DFT results

- Ta3SiC2 (P63/mmc), (10-11) surface, ending in Si (out of SiC) over Ta (out of 3 Ta), Ta, C (out of SiC), Ta, C, SiC and 3 Ta: r2SCAN meta-GGA work function 3.88 eV
- MgHfZn4 (P6/mmm), (10-10) surface, ending in 2 Zn over MgHf: r2SCAN meta-GGA work function 4.45 eV
- (210) tetragonal CaCr2Al10 surface (#129), outermost layer Al (out of 4 Al), subsurface Cr (out of CrAl), Al (out of CrAl), 3 Al (out of 4 Al) and 2 Al: r2SCAN meta-GGA work function 4.19 eV
- (101) tetragonal BaCe2FeS5 surface (#140), outermost layer a half layer of S, subsurface S, Ce and S: r2SCAN meta-GGA work function 4.60 eV
- (001) orthorhombic NiSi2 surface (#64), outermost layer Si, subsurface 2 Ni: r2SCAN meta-GGA work function 4.86 eV; vs experimental value: NiSi2 (Fm-3m): work function = 5.03 eV
- (100) cubic In3(PO4)2 surface (#220), outermost layer 0.5 In (out of 3 In), subsurface a half layer of O, P, 2 O, 2.5 In (out of 3 In) and 2 O: r2SCAN meta-GGA work function 4.70 eV
- Cu2HgSnTe2S2 (C2), (001) surface, ending in half a plane of Te over Hg: r2SCAN+rVV10 work function 4.66 eV
- (100) cubic Sr21In8Pb7 surface (#225), outermost layer Sr5Pb5, subsurface 4 Sr: r2SCAN meta-GGA work function 3.02 eV
- (100) tetragonal Mo2CrB2 surface (#127), outermost layer Cr, subsurface B: r2SCAN meta-GGA work function 4.10 eV
- (111) cubic Cu3AsS4 surface (#215), outermost layer 4 S, subsurface Cu3As: r2SCAN meta-GGA work function 5.97 eV
- Ti2MoSn (P4/mmm), (110) surface, ending in Ti2MoSn over Ti2MoSn: r2SCAN meta-GGA work function 4.57 eV
- NiAs-type PtBi (P63/mmc), (0001) surface, ending in half a plane of Bi over Pt: r2SCAN meta-GGA work function 4.46 eV